Computed values

compound  case  method  remark  thermodynamic threshold energy at 0 K [eV]
electron-attachment-induced fragmentation of vapor-phase C<sub>2</sub>F<sub>6</sub> into C<sub>2</sub>F<sub>5</sub>⁻ and neutral F  parent molecule: hexafluoroethane  ωB97M-V//ωB97X-D3(BJ)  not checked against measurements  3.44
gas-phase dissociative electron attachment e⁻ + MoCl2(PMe3)2 → MoCl(PMe3)2 + Cl⁻  -  ωB97M-V//ωB97X-D3(BJ)  not checked against measurements; a ground state's spin is unsure  1.10
the gas-phase dissociative ionization e⁻ + SbH2(vinyl) → SbH(vinyl) + H⁺ + 2 e⁻  -  B2GP-PLYP-D3(BJ)//ωB97X-D3(BJ)  not checked against measurements  16.23
gas-phase ion-pair dissociation e⁻ + ReCl<sub>4</sub> → ReCl<sub>3</sub>⁺ + Cl⁻ + e⁻  -  B2GP-PLYP-D3(BJ)//ωB97X-D3(BJ)  not checked against measurements  7.96
electron-attachment-induced fragmentation of vapor-phase HOCl into OH⁻ and neutral Cl  -  B2GP-PLYP-D3(BJ)//ωB97X-D3(BJ)  not checked against measurements  0.46
dissociation of an isolated AlO<sub>2</sub> molecule into AlO and O⁻ upon capture of a free electron  -  r2SCAN-D4//ωB97X-D3(BJ)  not checked against measurements  2.54
gas-phase dissociative ionization e⁻ + SiCpH → SiH⁺ + Cp + 2 e⁻  -  r2SCAN-D4//ωB97X-D3(BJ)  not checked against measurements  11.22
gas-phase dissociative electron attachment e⁻ + Ge(OEt) → Ge⁻ + OEt  -  ωB97M-V//ωB97X-D3(BJ)  not checked against measurements; a structure keeps a stray imaginary mode  2.45
the gas-phase dissociative ionization e⁻ + AcOMe → CH3C(O)OCH2 + H⁺ + 2 e⁻  parent molecule: methyl acetate  CCSD(T)//ωB97X-D3(BJ)  a structure keeps a stray imaginary mode  17.81
gas-phase DEA channel SiCl(OSiH<sub>3</sub>) + e⁻ → SiCl + SiH<sub>3</sub>O⁻  -  ωB97M-V//ωB97X-D3(BJ)  not checked against measurements  2.35
electron-attachment-induced fragmentation of vapor-phase SbH<sub>2</sub> into SbH⁻ and neutral H  -  r2SCAN-D4//ωB97X-D3(BJ)  not checked against measurements  1.37
the gas-phase dissociative electron attachment e⁻ + MoOCl(NH2) → MoOCl + NH2⁻  -  r2SCAN-D4//ωB97X-D3(BJ)  not checked against measurements; a ground state's spin is unsure  3.09